Simulation summary

| formula | system | functional | remark | transition level above valence band of amorphous Al2O3 (+3/+2) [eV] |
|---|---|---|---|---|
| oxygen vacancy with incorporated hydrogen near the interface between amorphous Al<sub>2</sub>O<sub>3</sub> and the amorphous SiO<sub>2</sub> beneath it | within non-crystalline Al<sub>2</sub>O<sub>3</sub>, 1.2 Å from interface no. 1 | HISS | one site in one model; a metastable level in HSE06; the passivant doesn't stay bonded at the defect; includes a wider rearrangement of the stack; its depth differs with its charge; the same calculation in HSE06 missed its lab check | 4.37 |